Simulation summary

Task: estimate the r2SCAN result for tetragonal Mo-Pd compound MoPd$_{4}$ (I4/m) (+2% biaxial strain in the (001) plane).
Answer: lattice strain Δd/d$_{0}$ of the (001) planes -2.508 %

Task: estimate the r2SCAN result for tetragonal Ni-Ag-Sn compound Ni$_{3}$Ag$_{3}$Sn$_{2}$ (P4mm) (-1.2% biaxial strain in the (001) plane).
Answer: lattice strain Δd/d$_{0}$ of the (001) planes 2.509 %

Q: What does r2SCAN give for tetragonal Hf-Ni-Co compound Hf$_{8}$NiCo$_{3}$ (P4/mmm) (+0.75% biaxial strain in the (001) plane)?
A: The lattice strain Δd/d$_{0}$ of the (001) planes is -0.934 %.

Q: What does r2SCAN give for tetragonal Pt-Pd-Tl compound PtPd$_{2}$Tl (P4/mmm) (+0.8% biaxial strain in the (001) plane)?
A: The lattice strain Δd/d$_{0}$ of the (001) planes is -1.210 %.

Task: estimate the r2SCAN result for tetragonal mercury indium gallium selenide (HgInGa$_{4}$Se$_{8}$) (P$\bar{4}$2m) (+1% biaxial strain in the (001) plane).
Answer: lattice strain Δd/d$_{0}$ of the (001) planes -1.316 %

Task: estimate the r2SCAN result for tetragonal Ti-Ni-Al compound TiNi$_{4}$Al$_{5}$ (P4/mmm) (-2% biaxial strain in the (001) plane).
Answer: lattice strain Δd/d$_{0}$ of the (001) planes 2.422 %

Task: estimate the HSE06 result for Be2Cd3SSe4 (I-4m2) (-3% biaxial strain in the (001) plane).
Answer: lattice strain Δd/d$_{0}$ of the (001) planes 3.103 %

Q: What does r2SCAN give for tetragonal Sc-Rh-Pt compound Sc$_{3}$Rh$_{2}$Pt (P4/mmm) (-3% biaxial strain in the (001) plane)?
A: The lattice strain Δd/d$_{0}$ of the (001) planes is 4.080 %.

Q: What does r2SCAN+D3(BJ) give for tetragonal hafnium telluride (Hf$_{3}$Te$_{2}$) (I4/mmm) (-1.2% biaxial strain in the (001) plane)?
A: The lattice strain Δd/d$_{0}$ of the (001) planes is 0.716 %.

Task: estimate the r2SCAN result for tetragonal Cu1 F1 Se1 Sr1 (P4/nmm) (+0.75% biaxial strain in the (001) plane).
Answer: lattice strain Δd/d$_{0}$ of the (001) planes -0.850 %

Task: estimate the r2SCAN result for tetragonal ordered LuSe$_{0.8}$S$_{0.2}$ (I4/mmm) (-3% biaxial strain in the (001) plane).
Answer: lattice strain Δd/d$_{0}$ of the (001) planes 2.673 %

Task: estimate the r2SCAN result for tetragonal lanthanum nickel sulfide (La$_{3}$Ni$_{2}$S$_{6}$) (I4/mmm) (+2.4% biaxial strain in the (001) plane).
Answer: lattice strain Δd/d$_{0}$ of the (001) planes -1.387 %